Simulation summary

[vdW-DF] Ba3WO6 (space group C2/m): average electron effective mass = 0.79 m₀
[DFT-LDA] Hg3PbSe4 (space group P-43m) (remark: doubtful: the gap is so narrow that the bands may be inverted): average electron effective mass = 0.21 m₀
[DFT-LDA] Ba2Zn4Al2SiGe (space group Amm2), -2.25% [001] uniaxial strain: density of states within about 0.2 eV of the Fermi energy = 0.384 states/eV per atom, total energy per atom referenced to zero strain = 2.241 meV/atom, uniaxial tensile stress (negative in compression) = -1.685 GPa
[r2SCAN meta-GGA] InGaZnO4 (space group R3m), -1.5% [1-100] uniaxial strain: cell parameter a = 3.279 Å, c-axis length = 25.86 Å, ρ_calc = 6.424 g/cm^3, average distance from each atom to its closest neighbor = 1.976 Å, distance from oxygen to the closest atom in its first coordination shell = 1.899 Å, longest O–X distance (X = first-shell neighbor) = 2.194 Å [expt.: InGaZnO4 (amorphous): density 5.9 g/cm³ (film, X-ray reflectivity)]
[SevenNet-0 (machine-learned potential)] TiTa5C3 (space group R3): single-crystal elastic constant C44 = 55.45 GPa, Poisson's ratio (Voigt–Reuss–Hill average) = 0.355, longitudinal sound speed in the polycrystalline material = 5.027 km s⁻¹, shear sound speed (polycrystalline) = 2.383 km s⁻¹, elastic-constant Debye temperature T_D = 332.1 K
[DFT (PBEsol)] LiCuSc2Se4 (space group I-42m): lowest q = 0 optical phonon frequency ν_opt (minus sign if imaginary) = 50.40 1/cm, ε_∞ (isotropic average) = 7.061, n_∞ (orientational average) = 2.657
[HSE06+D3(BJ)] Zn3CuO4 (space group Pm-3m): density of states within about 0.4 eV of the Fermi energy = 0.143 states/eV per atom, isotropic shear modulus μ (Hill approximation) = 63.16 GPa, aggregate Young's modulus Y (VRH) = 171.7 GPa, highest zone-center phonon frequency of the computed cell = 499.5 1/cm, Poisson's ratio (Voigt–Reuss–Hill average) = 0.359, longitudinal sound speed in the polycrystalline material = 6.333 km s⁻¹
[DFT (PBEsol)] Sc3Ag2Zn3 (space group P-62m): incompressibility = 84 GPa